- P atom inserted into amorphous WN, largest-void insertion with ionic relaxation, mean of the per-site values: RPBE on r2SCAN geometries (remark: the same calculation in r2SCAN missed its lab check; a learned potential made the glass; the glass settled further at some sites; some hops don't start from their lowest state; other atoms move most in some hops; single hops understate the barrier to diffusion) energy barrier of the most facile single hop 1.37 eV, saddle-point solution energy of the lowest-barrier hop vs. bulk P 2.21 eV
- a stack of SiO2 on the polar faces of 4H-SiC (model 3), interface 1, the Si face, (0001), of 4H-SiC against SiO2: HISS (remark: one small model of the interface; the same calculation in HSE06 missed its lab check) valence band offset (VBM of 4H-SiC less that of amorphous SiO2) 2.89 eV, conduction band offset (CBM of amorphous SiO2 less that of 4H-SiC) 1.98 eV
- TMS-capped α-cristobalite SiO2(101) (2.4 OTMS/nm², 2.4 OH/nm²), etch step (*O)Si(CH3)3 + HCl(g) → (*O)SiCl(CH3)2 + CH4(g) (HCl replacing CH3), lateral cell area of 1.63 nm²: r2SCAN+rVV10 Si-Cl distance of the newly formed bond in the product 2.07 Å
- InMe3 adsorbed on Si(100)-(2×1), with one F on each dimer atom, coverage 0.85 × 10¹⁴ cm⁻², molecular state: r2SCAN+rVV10 (remark: not checked against measurements; at best metastable, as a reacted form is lower in r2SCAN+rVV10) adsorption energy (negative if bound) -0.53 eV
- zinc-blende BN, tantalum-for-boron substitution, 1×10²⁰ cm⁻³ of defects in the +2 charge state, neglecting phonon-carrier scattering: HSE06 (partly with r2SCAN force constants) + T-matrix and Boltzmann transport (remark: the same calculation in r2SCAN missed its lab check on dopants that give free carriers; from a small supercell, whose images affect the defect strongly) average inverse relaxation time for phonon-defect scattering at 3 THz (mass term only) 8.3 ns⁻¹, average inverse relaxation time for phonon-defect scattering at 4 THz (mass term only) 66 ns⁻¹, average inverse relaxation time for phonon-defect scattering at 6 THz (mass term only) 710 ns⁻¹, average inverse relaxation time for phonon-defect scattering at 8 THz (mass term only) 120 ns⁻¹, average inverse relaxation time for phonon-defect scattering at 12 THz (mass term only) 57 ns⁻¹, average inverse relaxation time for phonon-defect scattering at 16 THz (mass term only) 55 ns⁻¹
- AlCl(SH) → Al(SH) + Cl (gas phase): ωB97M-V//ωB97X-D3(BJ) (remark: not checked against measurements) bond dissociation energy at 0 K 3.17 eV
- hydroxylated monoclinic ZrO2(-111), with 4.5 bridging OH per nm², bis(ethylcyclopentadienyl)ruthenium adsorbed on a full inhibitor layer of butylphosphonic acid (bound by BuPO3H2 + OH* → PC4H10O3* + H2O; 4.5 per nm²), less one molecule per cell,, 1.33 nm² cell, gas at 10 Pa: transition-state theory on HSE06-D3(BJ)//r2SCAN+rVV10 (remark: not checked against measurements; the reference layer relaxed to a lower form; with estimated vibrations) base-10 logarithm of the equilibrium fractional coverage of the intact adsorbate at 250 °C, without reactions -5.9
- vacuum-separated HfO2 (001) slab containing 8 cation planes and constructed from the non-centrosymmetric orthorhombic structure (space group Pca2_1), polar c axis, 26 Å² surface cell with 2 H2O adsorbed per face and 1 H⁺ moved from the P+ face to the P− face: HSE06 on r2SCAN+rVV10 geometries (remark: not checked against measurements) surface energy (mean of both faces, relative to the crystal and free H2O at 0 K) -0.10 J m⁻², relative energy ΔE taking the bulk m-phase (P21/c) and isolated H2O at 0 K as zero 52.8 meV per cation, bulk energy of the parent phase with respect to monoclinic P21/c bulk 72.4 meV per cation
- InGaZnO4 (amorphous, bare surface), surface Zn atom (bonded to 3 O, and to O of the adsorbate; 1.8 Å below the adsorbate-free surface's top heavy atom) beside intact adsorbed Mo(CO)6, 0.86 nm⁻² coverage: PBEsol ΔSCF on r2SCAN+rVV10 geometries (remark: its lab check passed, but had no case like this; one small patch, and a learned potential made the glass; its calibration, in a metal, may not carry over) BE(Zn 2p3/2) relative to E_vac of the surface prior to adsorption (single-line experimental calibration) 1027.60 eV
- cubic Lu4Ru7Ge6 (space group Im-3m), r2SCAN-relaxed structure: HSE06 + Boltzmann transport with a constant mean free path (remark: not checked against measurements) transverse orbital magnetoresistance Δρ/ρ at Bλ = 100 T nm (averaged over three axes) 3.6 %, transverse orbital magnetoresistance Δρ/ρ at Bλ = 1000 T nm (averaged over three axes) 78 %, three-axis-averaged longitudinal orbital magnetoresistance at Bλ = 100 T·nm 1.6 %, three-axis-averaged longitudinal orbital magnetoresistance at Bλ = 1000 T·nm 16 %
- CF3I adsorbed on the hydroxylated (0001) surface of α-Al2O3, with 15.3 bridging OH groups per nm², coverage 0.73 × 10¹⁴ cm⁻², molecular state: r2SCAN+rVV10 (remark: not checked against measurements) adsorption energy (negative if bound) -0.56 eV
- SiBr3CH3(ads) → SiBr3(ads) + CH3(ads) on C54-phase TiSi2(111) with Si termination: r2SCAN+rVV10//rev-vdW-DF2 (remark: not checked against measurements) reaction energy E_rxn, non-interacting separate adsorbates -0.27 eV
- the gas-phase dissociative electron attachment e⁻ + ZnMeI → ZnI + CH3⁻: r2SCAN-D4//ωB97X-D3(BJ) (remark: not checked against measurements) 0 K thermochemical limit for the reaction 2.99 eV
- monoclinic Ga2O3, gallium-vacancy-assisted migration of gallium-site beryllium, path: the lowest for long-range travel along one line, charge -4: r2SCAN (remark: the pair may not be bound; a rival form or path lies close; not checked against measurements) migration volume ΔV_m = ∂E_m/∂P 1.5 Å3, dE_m/dε for in-plane biaxial strain, (001) plane (ε > 0 in tension) 63 meV/%, dE_m/dε (uniaxial stress ∥ [100], tensile ε > 0) 54 meV/%
- HfO2/SiO2 on strained Si0.75Ge0.25(001) with the in-plane lattice constant of Si, O atom (bonded to 1 P at 1.63 Å and 1 Si at 1.64 Å with an angle of 151°; bonded to the added P; at the Si0.75Ge0.25/SiO2 interface at the channel's lower face) at a Si dangling bond (backed by two Ge and one O) with P in place of the Si (charge 0; 0.3 Å into the Si0.75Ge0.25 from the Si0.75Ge0.25/SiO2 interface at the channel's lower face) in a stack: PBEsol ΔSCF on HSE06 geometries (remark: atoms' shifts narrowly missed their lab check; one small model of the interface; the alloy is an ordered stand-in) E_B(O 1s, with defect) − E_B(O 1s, same atom without defect) 0.18 eV, O 1s core-level shift in the initial-state approximation, with respect to the same atom in the absence of the defect 0.41 eV, ΔE_B^final(O 1s), screening term only, vs. the same atom without the defect -0.23 eV
- amorphous Si3N4 with 4.3 NH2 and 4.3 NH per nm², bis(dimethylamino)dimethylsilane adsorbed, 1.16 nm² cell: transition-state theory on r2SCAN+rVV10 (remark: not checked against measurements; one patch of a glass that a learned potential made; the slab has a lower form) Arrhenius activation energy for molecular desorption (250 °C) 0.64 eV, log10(A_des / s⁻¹) for molecular desorption at 250 °C 18.2, log10 of the first-order rate constant for molecular desorption in s⁻¹ at 150 °C 10.6, log10 of the first-order rate constant for molecular desorption in s⁻¹ at 250 °C 12.0, log10 of the first-order rate constant for molecular desorption in s⁻¹ at 350 °C 13.0
- unpassivated clean InP(110) surface, reaction Mg(C5H5)2(g) → MgC5H5* + C5H5* (dissociative adsorption; MgC5H5 goes to the In atom and C5H5 to the P atom) at two top atoms that surface each other across a trough (bare In and bare P), 1.47 nm² slab cell: transition-state theory on ωB97M-V//r2SCAN+rVV10 (remark: r2SCAN+rVV10 missed its lab check on barriers; a lower path may exist) log10 of the rate constant in s⁻¹ from an intermediate at 400 °C -1.1, log10 of the rate constant in s⁻¹ from an intermediate at 550 °C 1.3, log10 of the rate constant in s⁻¹ from an intermediate at 700 °C 2.9
- cubic Ir (space group Fm-3m), Zn solute–vacancy exchange jump into a neighboring Ir site, migration path of 2.72 Å, initial-to-final site vector (0, 0.5, 0.5) in crystal coordinates: LAK + a wind-force scattering model (remark: the same calculation in r2SCAN missed its lab check; its sign is often wrong in transition metals) K (= Z*_w·ρ, j ∥ jump direction, negative along the electron flow) 29 uOhm cm
- the reaction cyclo[C(CH2CH3)(SiH)CHCHCHCH]* → cyclo[C(CH2CH3)(Si)CHCHCHCH]* + H* on Ru/Si-terminated CsCl-type RuSi(110): harmonic transition-state theory on RPBE//rev-vdW-DF2 log10 k_f(200 °C) in s⁻¹ 6.8, log10 k_f(300 °C) in s⁻¹ 8.0, log10 k_f(400 °C) in s⁻¹ 8.8, log10 of the reverse rate coefficient in s⁻¹ per surface site at 300 °C, for unit coverages of the reacting species 10.4
- amorphous In-Ga-Zn oxide (In:Ga:Zn = 2:1:2), O atom (neighbours Zn at 1.95 Å (which has 4 O), In at 2.09 Å (6 O), In at 2.20 Å (6 O)), defect-free, quenched sample 3, 1 eV broadening, energy scale calibrated to ZnO's measured peak: r2SCAN with half a core hole (remark: not checked against measurements; a learned potential made the glass) O K-edge XAS peak cross-section (1st of 4 peaks) 0.95 Mb, cross section at the 2nd of 4 maxima in the O K-edge NEXAFS 0.92 Mb, O K-edge absorption cross section at the 3rd of 4 peaks 0.69 Mb, O K-edge XAS peak cross-section (peak 4 of 4) 0.84 Mb
- Mo_6 cluster on 1L-MoS2, lowest-lying isomer found, unreacted with the support: r2SCAN+rVV10 (remark: this method missed its lab check) −E_form per atom of the adsorbed cluster, relative to isolated adatoms (positive = stable) 2.28 eV, formation energy per metal atom (reference: bulk metal) 2.55 eV, E_bind per atom, free-atom reference (positive = stable) 3.44 eV, energy required to break up into separate 3- and 3-atom clusters on the surface 5.25 eV
- tetragonal perovskite BaTiO3, zinc at an interstitial site: DD-RSH-CAM (remark: the perfect host is probably unstable at 0 K; a lower state may be missing; this method missed its lab check) ε(2+/+) − E_v 3.86 eV, E_c − ε(2+/+) 0.48 eV
- the reaction CH3N(CH)CH2CH(CH3)O* → CH3N(C)CH2CH(CH3)O* + H* on Ni(111): optB88-vdW//rev-vdW-DF2 (remark: not checked against measurements) reaction energy E_rxn, non-interacting separate adsorbates -0.78 eV
- rutile GeO2, copper-for-germanium substitution, charge -1, spin 1, about D2h symmetry, nucleus: Ge with 6 O at 1.84 to 1.92 Å, 2.85 Å from the atom with the most spin, mean of 2 alike: HSE06 germanium-73 quadrupole coupling constant (QCC) -24.3 MHz, η_Q 0.50, integrated spin magnetization in the atom's Voronoi volume -0.001 electrons, spin-up minus spin-down s occupation in the atom's PAW sphere -0.003 electrons, N_p↑ − N_p↓ in the atom's PAW sphere -0.001 electrons